Sn4In3AgBa2 (P-4m2), neutral indium vacancy defect (4-fold site), supercell of 30 atoms by DFT-HSE06 => electronic density of states near the Fermi level (within about 0.4 eV) 0.296 states/eV per atom
TiMoSi (P31m), Hf substituting for Ti, 1 in 9 by DFT-r2SCAN => electronic density of states near the Fermi level (within about 0.4 eV) 0.788 states/eV per atom
Sn2Al3RuSc3 (P-62m), substitutional hafnium on the scandium site, 1 of 9 replaced by r2SCAN+SOC => electronic density of states near the Fermi level (within about 0.4 eV) 0.281 states/eV per atom
Ni2Fe7 (P-3m1), substitutional silver on the nickel site, 1 of 8 replaced by DFT-PBEsol => electronic density of states near the Fermi level (within about 0.4 eV) 1.090 states/eV per atom, spin polarization near EF -44.57 %, cell spin magnetic moment 76.59 μ_B, maximum local spin moment 2.694 μ_B
Co5B2Si (Fmmm) by DFT-r2SCAN => electronic density of states near the Fermi level (within about 0.4 eV) 0.496 states/eV per atom, spin polarization near EF -26.08 %, maximum local spin moment 1.267 μ_B
Al2Zr3 (P42/mnm), substitutional titanium on the zirconium site (site 2 of 3), 1 of 24 replaced by rMS-RPBEl => electronic density of states near the Fermi level (within about 0.4 eV) 0.992 states/eV per atom
Au3SbBi2 (Cmcm) by AM05 => electronic density of states near the Fermi level (within about 0.4 eV) 0.420 states/eV per atom
NiRh2LaB (P2/m), substitutional cobalt on the nickel site, 1 of 6 replaced by WC => electronic density of states near the Fermi level (within about 0.4 eV) 0.268 states/eV per atom
InSc3S (R-3m) by DFT-HSE06 => electronic density of states near the Fermi level (within about 0.4 eV) 0.469 states/eV per atom
Y2AgGe2 (P4/mbm) by DFT-HSE06 => electronic density of states near the Fermi level (within about 0.4 eV) 0.349 states/eV per atom
ScAu4 (C2/m) by vdW-DF3-opt2 (remark: doubtful: the average over energy may be far from the value at the Fermi level itself, and can even change the other way) => electronic density of states near the Fermi level (within about 0.4 eV) 0.280 states/eV per atom
Ti5ZrC6 (C2/m), substitutional boron on the carbon site (site 1 of 2), 1 of 18 replaced by WC => electronic density of states near the Fermi level (within about 0.4 eV) 0.183 states/eV per atom
Nb2PdS6 (C2/m), substitutional phosphorus on the sulfur site (site 1 of 3), 1 of 18 replaced by mBEEF => electronic density of states near the Fermi level (within about 0.4 eV) 0.149 states/eV per atom
TiAl3-type Pd3In (I4/mmm), Fe substituting for Pd (site 2 of 2), 1 in 24 by DFT-r2SCAN => electronic density of states near the Fermi level (within about 0.4 eV) 0.455 states/eV per atom, spin polarization near EF -16.10 %, cell spin magnetic moment 3.609 μ_B, maximum local spin moment 3.292 μ_B
Sc8SiAs3Te4 (R-3m), neutral arsenic on the scandium site (next to 3 As and 3 Te), supercell of 32 atoms by DFT (LDA) => electronic density of states near the Fermi level (within about 0.4 eV) 0.396 states/eV per atom
InNi5Te (P4/mmm), neutral indium vacancy defect, supercell of 28 atoms by DFT-PBEsol => electronic density of states near the Fermi level (within about 0.4 eV) 0.778 states/eV per atom
FeAl5 (I4/mcm), neutral Al vacancy (2-fold site), 24-atom cell by HISS => electronic density of states near the Fermi level (within about 0.4 eV) 0.305 states/eV per atom, spin polarization near EF -19.50 %, cell spin magnetic moment 7.023 μ_B, maximum local spin moment 2.354 μ_B
Ir4In2EuGe4 (I-42m) by DFT-PBEsol => electronic density of states near the Fermi level (within about 0.4 eV) 0.881 states/eV per atom, spin polarization near EF 82.29 %, maximum local spin moment 6.760 μ_B
CuMnTi4 (P4/mmm), substitutional zirconium on the titanium site (13-fold site), 1 of 16 replaced by DFT-HSE06 => electronic density of states near the Fermi level (within about 0.4 eV) 0.727 states/eV per atom
copper germanium sulfide (Imm2), substitutional phosphorus on the sulfur site (next to 3 Cu and 1 Ge), 1 of 15 replaced by DFT (LDA) => electronic density of states near the Fermi level (within about 0.4 eV) 0.212 states/eV per atom
Cu3Au-type Ni3Pt, substitutional gold on the nickel site, 1 of 24 replaced by DFT-r2SCAN => electronic density of states near the Fermi level (within about 0.4 eV) 1.116 states/eV per atom, spin polarization near EF -72.06 %, cell spin magnetic moment 22.5 μ_B, maximum local spin moment 0.930 μ_B
Zr4As3 (I-43d), neutral Zr interstitial, 28-atom cell by DFT (LDA) => electronic density of states near the Fermi level (within about 0.4 eV) 0.600 states/eV per atom
Bi2InSr (P4/mmm) by MS-PBEl => electronic density of states near the Fermi level (within about 0.4 eV) 0.477 states/eV per atom
Fe2TlS2 (I4/mmm), Mn substituting for Fe, 1 in 10 by DFT (LDA) => electronic density of states near the Fermi level (within about 0.4 eV) 0.459 states/eV per atom